DFT results

monoclinic Ca₃V₅O₁₂ in #15
functional: HSE06
calculated minimum vertical gap between the valence and conduction bands: 2.11 eV

rhombohedral Bi₂MgS₄ in #166
functional: r2SCAN+rVV10
EFG Vzz (Mg): 0.32 ×10²¹ V/m²
η of the EFG at Mg: 0.00
magnitude of CQ(Mg): 1.55 MHz
highest ν_NQR(Mg): 0.466 MHz
EFG Vzz (Bi): 2.07 ×10²¹ V/m²
η of the EFG at Bi: 0.00

monoclinic C₆H₅N₂O₆Rb in #14
functional: r2SCAN+rVV10 shifted to the HSE06 gap
refractive index at 589 nm at 32° to the c axis: 1.52
index of refraction at 34° to the a-axis for a wavelength of 589 nm: 2.06
b-axis refractive index at 589 nm: 2.64

BaTa2O6 in C2/m
functional: r2SCAN
elastic stiffness C44: 43.1 GPa
elastic stiffness C55: 53.7 GPa
elastic stiffness C66: 45.4 GPa
elastic stiffness C15: 32.7 GPa
elastic stiffness C25: 19.4 GPa
elastic stiffness C35: 4.5 GPa

monoclinic Na₃Nd(BO₃)₂ in #14
functional: r2SCAN
splitting of the top two valence bands: 0.00 eV

tetragonal Hf₂FeZn in #123
functional: r2SCAN
R at λ = 450 nm: 48 %
R at λ = 550 nm: 44 %
R at λ = 633 nm: 46 %
R at λ = 650 nm: 46 %

trigonal Mg₆Pd₁₀Ag in #162
functional: r2SCAN
absorption cross section per unit volume of a small sphere in water from 400 to 700 nm: 23 μm²/μm³
absorption cross section per unit volume of a small sphere in water from 700 to 1350 nm: 5.2 μm²/μm³

monoclinic MnAuTe₄ in #10
functional: r2SCAN+rVV10
modulus of rigidity: 21.2 GPa
Young's modulus: 52.0 GPa
lateral contraction ratio ν: 0.23
ρ: 7.62 g/cm3
K: 29.1 GPa
universal anisotropy: 1.7